First-principles data

Nb3Al (Pm-3n), Nb vacancy by PBEsol + defect scattering theory (remark: not checked against measurements; the lattice has imaginary phonons in one or more functionals; may not be converged with the cell's size) -> Δρ_0/c in the dilute limit 20.7 μΩ cm per at.%
the reaction PtO* → Pt* + O* on Pt(111) by harmonic transition-state theory on rev-vdW-DF2 (remark: this method missed its lab check on barriers; the barrier may be far too high, as the path may not begin at the reactant's lowest pose) -> log10(k_1/s⁻¹), forward step, T = 200 °C 3.6, log10(k_1/s⁻¹), forward step, T = 300 °C 5.1, log10(k_1/s⁻¹), forward step, T = 400 °C 6.2, log10 of the reverse rate constant in s⁻¹ at 300 °C, per site at unit coverages 6.2
hydrogen adatom on oxygen-precovered ruthenium (0001) (5.9 × 10¹⁴ O atoms/cm²), 1.02 nm² cell by r2SCAN+rVV10//rev-vdW-DF2 (remark: the same calculation in rev-vdW-DF2 missed its lab check on clean surfaces) -> formation energy E_f with respect to gaseous H2 -0.40 eV, ΔE_ads relative to the clean surface (positive = weaker adsorption) 0.33 eV
perovskite SrSnO3, (001) film at -1% biaxial strain, space group P21/m by r2SCAN+rVV10 (remark: not checked against measurements) -> average Sr bond length 2.659 angstrom, shortest Sr bond length 2.486 angstrom, effective number of neighbours coordinating strontium 8.3, maximum displacement d_max of Sr from its ideal site 0.15 angstrom, average Sn bond length 2.049 angstrom, shortest Sn bond length 2.039 angstrom
zinc-blende GaP (F-43m), W incorporated on the Ga sublattice, net spin 1 μB at charge 0 and 0 μB at charge -1 by DD-r2SCAN -> acceptor ionization energy (-/0) 1.55 eV, (-/0) level's depth below the conduction band minimum 0.80 eV
interstitial O in amorphous In-Ga oxide (In:Ga = 1:5), Fermi level at the conduction band minimum, against ½O2 by DFT (r2SCAN) (remark: a learned potential made the glass; not checked against measurements, and a related check on crystals missed) -> site-to-site standard deviation of the formation energy in charge state 0 0.15 eV, site-to-site standard deviation of the formation energy in charge state -2 0.40 eV
inward diffusion of Cl at the Si-terminated NiSi2(111) surface, 2.0 Cl atoms/nm², from its most stable site on the surface to that up to 2.58 Å deep by RPBE + harmonic transition-state theory on rescaled rev-vdW-DF2 geometries and vibrations (remark: not checked against measurements; a lower route may have been missed; rough, as the saddle is mainly a motion of other atoms; the saddle leads to a state with a displaced host atom) -> log10 of the rate coefficient in 1/s at 200 °C -51.8, log10 of the rate coefficient in 1/s at 300 °C -40.7, log10 of the rate coefficient in 1/s at 400 °C -32.9
polar o-ZrO2 with 3.12% of the cations replaced by Mg and 1.56% of the O sites left vacant as compensation, clamped to the polar phase's (111) plane at -2% biaxial strain, in its own lowest orientation, one quasi-random Zr31MgO63 cell by HSE06 on r2SCAN+rVV10 geometries (remark: not checked against measurements) -> calculated VBM–CBM gap (counting any defect levels) 5.17 eV
bare (0001)-oriented cobalt surface, surface Co atom (bonded to 9 Co, and to Cl and Hf of the adsorbate; 0.1 Å above the adsorbate-free surface's top heavy atom) beside the adsorbed product of the step HfCl4 → HfCl3* + Cl*, coverage 1.19 per nm² by r2SCAN ΔSCF on r2SCAN+rVV10 geometries (remark: its lab check passed, but had no case like this; the product may have lower forms; about the mean of a spin-split line) -> Co 2p3/2 core-level shift with respect to the substrate line -0.10 eV, initial-state contribution to the substrate-referenced cobalt 2p3/2 binding-energy shift -0.14 eV, final-state contribution to the Co 2p3/2 core-level shift relative to the substrate peak 0.04 eV
amorphous Al2O3 with 7.2 OH per nm², I atom (no bond to the surface; accepting 3 H bonds from O) of reacted HI (split into I (with no bond to the surface) and H (on O)), coverage 0.90 per nm² by r2SCAN on r2SCAN+rVV10 geometries (remark: one small patch, and a learned potential made the glass; the surface is metastable, as it has a lower form; other products may be lower) -> net Bader charge of the iodine atom in the ground state -0.68 e, q_Bader(I) with the core hole (hole charge included) 0.10 e, change in adsorbate Bader electron population from the ground state to the core-hole state (overestimates electron transfer) 0.23
CoSi2 (Fm-3m), Cu solute, rich limits set by the pure elements or spontaneous vacancies, ignoring other compounds by DFT (r2SCAN) (remark: not checked against measurements; a lower, disordered structure isn't counted; this route is in doubt) -> activation energy for interstitial diffusion at equilibrium under Co-rich conditions, referenced to the most stable site 3.01 eV, activation energy for interstitial diffusion at equilibrium under Si-rich conditions, referenced to the most stable site 3.76 eV
α-PbO2-type polymorph of TiO2 with 4 substitutional Ge (Ti site) per 8 TiO2 units, one quasi-random cell, stress-free, space group P1 by HSE06 on r2SCAN+rVV10 geometries (remark: not checked against measurements; the α-PbO2-type cell's phonons weren't tested) -> calculated VBM–CBM gap 4.06 eV
bixbyite In2O3 (Ia-3), Mg–Si defect pair (Mg_{In}–Si_{In}), charge 0, on the In site with 6 O at 2.13 to 2.23 Å by DFT (r2SCAN) (remark: such values missed their lab check) -> initial-state ΔBE(O 1s) vs. defect-free crystal (single atom at r = 3.2 Å from defect center) -0.69 eV, O 1s binding energy shift from the defect-free crystal in the initial-state approximation, for one atom 3.6 Å from the defect centre (lower value of 2 site types at this distance) -0.71 eV, initial-state chemical shift of the oxygen 1s binding energy, referenced to the perfect lattice, for the atom with the higher value of 2 distinct kinds lying 3.6 Å from the centre of the defect 0.24 eV, initial-state ΔBE(O 1s) vs. defect-free crystal (single atom at r = 3.7 Å from defect center) -0.47 eV, initial-state ΔBE(O 1s) vs. defect-free crystal (single atom at r = 4.0 Å from defect center) -0.48 eV
4H-SiC, interstitial Fe atom, 4H polytype, charge -2, no free-carrier scattering, 1e20 defects/cm³ by HSE06 (partly with r2SCAN force constants) + T-matrix and Boltzmann transport (remark: the same calculation in r2SCAN missed its lab check on dopants that give free carriers; the defect's scattering is probably a little low; from a small supercell, whose images affect the defect strongly) -> ⟨τ_ph-def⁻¹⟩ at 2 THz 0.43 ns⁻¹, ⟨τ_ph-def⁻¹⟩ at 3 THz 2.6 ns⁻¹, ⟨τ_ph-def⁻¹⟩ at 4 THz 11 ns⁻¹, ⟨τ_ph-def⁻¹⟩ at 6 THz 120 ns⁻¹, ⟨τ_ph-def⁻¹⟩ at 8 THz 160 ns⁻¹, ⟨τ_ph-def⁻¹⟩ at 12 THz 88 ns⁻¹
O vacancy in amorphous In–Ga–Zn–O with a cation ratio In:Ga:Zn of 1:3:6, 154-atom sample no. 1 by r2SCAN + transition-state theory (remark: a learned potential made the glass; not checked against measurements) -> log D (base 10, D in cm²/s) for the +2 charge state at 100 °C -20.7, log D (base 10, D in cm²/s) for the +2 charge state at 200 °C -16.4, log D (base 10, D in cm²/s) for the +2 charge state at 300 °C -13.7, log D (base 10, D in cm²/s) for the +2 charge state at 400 °C -11.8
tetragonal GeO2, Ge vacancy, charge 0, spin 1, about Cs symmetry, nucleus: O with 1 O at 1.23 Å and 2 Ge at 2.13 to 2.17 Å, 1.23 Å from the atom with the most spin by hybrid DFT (HSE06) (remark: a lower, rearranged state exists; the state is in doubt; the ground state is unsure) -> p contribution to the site's PAW-sphere spin magnetisation 0.383 electrons